DFT results

| Formula | Symmetry | System | Functional | Remark | Result | experimental value |
|---|---|---|---|---|---|---|
| Lu3ZrC3 | I4132 | - | DFT-r2SCAN | - | atomic volume 16.6 Å^3/atom | - |
| Cd(OH)Cl | P-3m1 | - | r²SCAN+rVV10, averaged at 300 K | - | average hole effective mass 2.09 m_e | - |
| Li2HoYTe4 | P2/m | (101)-oriented surface | r²SCAN+rVV10 | may be polar | γ_surf 0.57 J/m2 | - |
| LaYTeO6 | P212121 | species: H2O | DFT-r2SCAN | - | negative of the reaction energy for H2O uptake 0.64 eV per molecule; first-step H2O uptake by mass 0.00 % | - |
| CrTaO4 (chromium tantalate) | I41md | - | DFT-HSE06 | - | atomic volume 10.8 Å^3/atom | - |
| Al39HfN40 | Cm | - | DFT-r2SCAN | - | calculated density 3.53 g/cc; energy above the lowest-energy combination of other phases 42 meV/atom; cohesive energy (E_coh) 5.82 eV per atom | - |
| CaHf4Ge4 | P21/c | - | DFT-r2SCAN | - | mean energy for a set of vacant lattice sites 1.61 eV | - |
| Y6Zr3N8F2 | R-3m | - | r²SCAN+rVV10 | - | rigidity modulus 102 GPa; Young's modulus 248 GPa | - |
| PdAgBi | P63/mmc | - | r²SCAN+rVV10 | - | calculated band gap 0.00 eV | - |
| Nb7CuB16 | P6/mmm | spin-paired calculation | DFT-r2SCAN | - | heat of formation -0.62 eV per atom | - |
| Ta2Ga2N | P63/mmc | - | DFT-r2SCAN | - | atomic volume 14.7 Å^3/atom | - |
| HfTa2N2 | R-3m | - | DFT-r2SCAN | - | atomic volume 12.7 Å^3/atom | - |
| BaHgS2 | Pmc21 | - | r²SCAN+rVV10 | - | calculated density 6.01 g/cc; energy above the lowest-energy combination of other phases -24 meV/atom; cohesive energy (E_coh) 3.68 eV per atom | density 5.92 g/cm³ (measured density) |
| BiTiSbO6 | P312 | - | r²SCAN+rVV10 | - | heat of formation -2.15 eV per atom | - |
| LaMoB4 | Cmmm | (131) surface | r²SCAN+rVV10 | - | vacuum work function 3.56 eV | - |
| RbLa2PS2 | P-3m1 | - | DFT-HSE06 | - | calculated smallest direct band-gap energy Eg,dir 2.08 eV; calculated Eg (with SOC) 1.71 eV | - |
| Ta2Ru3Cd4 | I4/mmm | - | DFT-r2SCAN | - | heat of formation -0.22 eV per atom | - |
| CeTm2Co | Pnma | - | DFT-r2SCAN | - | rigidity modulus 26 GPa; Young's modulus 67 GPa | - |
| Sc2CI2 | P-3m1 | - | DFT-HSE06 | - | calculated smallest direct band-gap energy Eg,dir 1.97 eV | - |
| TlAgCd2S4 | P2221 | - | r²SCAN+rVV10 | - | rigidity modulus 14 GPa; Young's modulus 39 GPa | - |
| Os4ZnAl6Si | P1 | - | DFT-r2SCAN | - | cohesive energy (E_coh) 5.54 eV per atom | - |
| SrCa3GeSi | R-3m | - | DFT-HSE06 | - | heat of formation -0.54 eV per atom | - |
| TiAuAl2 | P4/mmm | - | DFT-r2SCAN | - | rigidity modulus 76 GPa; Young's modulus 192 GPa | - |
| Li13InNb14O28 | P3 | (0001)-oriented surface | DFT-r2SCAN | - | γ_surf 1.50 J/m2 | - |
| Mg3In2Te4 | P-3m1 | - | r²SCAN+rVV10 | - | heat of formation -0.65 eV per atom | - |
| ZnBe3Te4 | Pmn21 | - | DFT-HSE06 | - | calculated band gap 2.55 eV | - |
| AgB3O5 | Pna21 | - | DFT-HSE06 | - | magnetic moment 0.00 μ_B/atom | - |
| HfVO4F | P4/n | - | r²SCAN+rVV10 | - | atomic volume 13.3 Å^3/atom | - |
| KSr2ThCu3Zn | P3m1 | - | r²SCAN+rVV10 | - | atomic volume 31.5 Å^3/atom | - |
| orthorhombic SRO | - | - | DFT-r2SCAN | - | magnetic energy difference ΔE = E_other − EFM (lowest-energy other order) -21 meV per magnetic atom | - |
| W5Re2O22 | P-1 | - | r²SCAN+U+rVV10 | - | magnetic moment 0.00 μ_B/atom | - |
| Zr6Pd7Al16 | Fm-3m | - | DFT-r2SCAN | - | atomic volume 16.7 Å^3/atom | - |